Q: What does r2SCAN give for Nb3Ge on O-terminated diamond(111)?
A: The specific interface energy γi is -4.05 J/m^2.

Q: What does r2SCAN give for the TiAl/Ge(111) metal-semiconductor junction?
A: The specific interface energy γi is 0.26 J/m^2.

Task: estimate the r2SCAN result for the PtSn4/Si(110) metal-semiconductor junction.
Answer: specific interface energy γi 0.60 J/m^2

Q: What does r2SCAN give for the AuSb2/Si(110) metal-semiconductor junction?
A: The specific interface energy γi is 0.83 J/m^2.

Task: estimate the r2SCAN result for the CaPb3/c-BN(110) metal-semiconductor junction.
Answer: specific interface energy γi 2.88 J/m^2

Task: estimate the r2SCAN result for the YSi/AlGaN2(0001) metal-semiconductor junction.
Answer: specific interface energy γi 0.56 J/m^2

Q: What does r2SCAN give for the Sc5Si3/Si(111) metal-semiconductor junction, with Mo segregation?
A: The specific interface energy γi is 0.33 J/m^2.

Task: estimate the r2SCAN result for the TiAl3/4H-SiC(0001) metal-semiconductor junction.
Answer: specific interface energy γi 1.56 J/m^2

Task: estimate the r2SCAN result for MgCu2 on CdZnTe2(001).
Answer: specific interface energy γi 0.37 J/m^2

Task: estimate the r2SCAN result for the ZrSi2/N-terminated diamond(110) metal-semiconductor junction.
Answer: specific interface energy γi 4.50 J/m^2

Q: What does r2SCAN give for the MgIn/InGaAs2(001) metal-semiconductor junction?
A: The specific interface energy γi is 0.25 J/m^2.

Q: What does r2SCAN give for the Hf/CdSe(10-10) metal-semiconductor junction?
A: The specific interface energy γi is -0.70 J/m^2.

Q: What does r2SCAN give for HfN on c-BN(001)?
A: The specific interface energy γi is 2.78 J/m^2.

Q: What does r2SCAN give for ScPt3 on BP(001)?
A: The specific interface energy γi is 1.16 J/m^2.

Q: What does r2SCAN give for Hf5Si3 on SiGe(001)?
A: The specific interface energy γi is 0.82 J/m^2.

Task: estimate the r2SCAN result for the Sc5Si3/AlP(110) metal-semiconductor junction.
Answer: specific interface energy γi 0.20 J/m^2

Q: What does r2SCAN give for Hf2Ga on CdTe(001)?
A: The specific interface energy γi is 0.16 J/m^2.

Task: estimate the r2SCAN result for the Sc3Si5/3C-SiC(100) metal-semiconductor junction.
Answer: specific interface energy γi 1.95 J/m^2

Task: estimate the r2SCAN result for the NbC/AlN(10-10) metal-semiconductor junction.
Answer: specific interface energy γi 2.40 J/m^2

Q: What does r2SCAN give for the Zn/3C-SiC(100) metal-semiconductor junction?
A: The specific interface energy γi is 1.84 J/m^2.

Task: estimate the r2SCAN result for the Pt3Sn/AlGaN2(000-1) metal-semiconductor junction.
Answer: specific interface energy γi 1.31 J/m^2

Q: What does r2SCAN give for ZrSi2 on Si(110), with segregated Al?
A: The specific interface energy γi is 1.21 J/m^2.

Q: What does r2SCAN give for the Ti2Ga3/3C-SiC(100) metal-semiconductor junction?
A: The specific interface energy γi is 1.62 J/m^2.

Q: What does r2SCAN give for the TiCu2Al/6H-SiC(000-1) metal-semiconductor junction?
A: The specific interface energy γi is 1.75 J/m^2.

Task: estimate the r2SCAN result for the CoSi2/N-terminated diamond(110) metal-semiconductor junction.
Answer: specific interface energy γi 6.43 J/m^2

Q: What does r2SCAN give for the Hf5Si3/GaN(0001) metal-semiconductor junction?
A: The specific interface energy γi is 0.64 J/m^2.

Q: What does r2SCAN give for Gd3Si5 on Ga2AsP(001)?
A: The specific interface energy γi is -0.20 J/m^2.

Q: What does r2SCAN give for the LaZn/ZnO(000-1) metal-semiconductor junction?
A: The specific interface energy γi is -3.53 J/m^2.

Task: estimate the r2SCAN result for the Hf2Ga3/6H-SiC(000-1) metal-semiconductor junction.
Answer: specific interface energy γi 1.53 J/m^2

Task: estimate the r2SCAN result for the Ni2Ga3/BAs(001) metal-semiconductor junction.
Answer: specific interface energy γi 1.12 J/m^2

Task: estimate the r2SCAN result for the Nb3Rh/α-Ga2O3(11-20) metal-semiconductor junction.
Answer: specific interface energy γi -2.48 J/m^2

Q: What does r2SCAN give for the ErH2/4H-SiC(0001) metal-semiconductor junction?
A: The specific interface energy γi is 1.62 J/m^2.